First-principles data

At the DFT (r2SCAN) level, Cu2HfO3 (C2) shows a density of 8.13 g/cm³, an energy above competing phases of 79 meV/atom and a cohesive energy of 5.86 eV/atom. According to r²SCAN+rVV10, 1T-titanium(IV) selenide (orbitals: Se Ti) has a depth of a free layer's highest filled level below the vacuum's of 5.46 eV, a step in the vacuum level across a free layer of 0.00 eV, a theoretical excess of a free layer's band gap over the crystal's of 0.00 eV, a net moment of a free layer of 0 μB per nm² and an exfoliation energy of 21.8 meV/Å². At the DFT (r2SCAN) level, dimagnesium titanate (P4_122) (no spin) shows a volume of 10.7 Å³/atom. According to r²SCAN+rVV10, CoGa2VTe6 (P2/m) has a volume of 26.4 Å³/atom. At the DFT (r2SCAN) level, the (010) surface of WFe3P2 (Pmn2_1) shows a surface energy of 2.36 J/m2. At the DFT (r2SCAN) level, CsHgBi (P2_1/m) shows an energy of formation of -0.37 eV/atom. According to DFT (r2SCAN), Ti3Ta2N4 (P-3m1) has a shear modulus of 154 GPa and a Young's modulus of 393 GPa. According to DFT (HSE06), manganic fluoride (I4_1/a) (start: HSE06) has a band gap of the HSE06 run from which G0W0 starts of 2.59 eV. At the r²SCAN+rVV10 level, Ag2MnV3S8 (R3m) shows a volume of 18.4 Å³/atom. According to r²SCAN+rVV10, Cs2SbH (P4/nmm) has a density of 3.46 g/cm³ and a cohesive energy of 2.13 eV/atom. According to r²SCAN+U, Mn4O5(OH)3 (P1) has a shear modulus of 85 GPa and a Young's modulus of 209 GPa. According to PBEsol+DMFT at 600 K, paramagnetic, Ba2MoO4 (I4/mmm) has a mass enhancement by DMFT of 2.39, an electronic heat capacity coefficient γ by DMFT, per formula unit of 18.5 mJ/(mol K²), a largest instantaneous local moment along one axis by DMFT of 1.95 μB, a paramagnet's largest lasting local moment along one axis by DMFT of 1.12 μB and a gap of the paramagnet by DMFT of 0.0 eV.